{"compound": "tetragonal Ga3SbAs2", "space_group": "I-4m2, no. 119", "method": "PET-OMat-S (machine-learned potential)", "isotropic shear modulus μ (Hill approximation) [GPa]": 33.23, "Young's modulus (Voigt–Reuss–Hill average) [GPa]": 82.49, "elastic constant C11 [GPa]": 102.6, "elastic constant C12 [GPa]": 19.64, "elastic constant C13 [GPa]": 37.94, "elastic constant C33 [GPa]": 81.82}
{"compound": "MgNiFe4O8", "space_group": "R3m", "method": "GGA-PBE", "length of lattice vector a [Å]": 5.977, "c [Å]": 14.54, "ρ_calc [g/cc]": 4.812, "nearest-neighbor distance averaged over all atoms [Å]": 1.954, "minimum distance from O to its nearest neighbors [Å]": 1.896, "longest O bond length in the first coordination shell [Å]": 2.095}
{"compound": "cubic ScNa3I6", "space_group": "Fm-3m, no. 225", "system": "at 3 GPa", "method": "HSE", "theoretical smallest valence-to-conduction band gap at the same k-point [eV]": 3.170}
{"compound": "BaNiF4", "space_group": "Cmc21", "method": "PBE+U", "enthalpy of formation [eV atom⁻¹]": -3.29}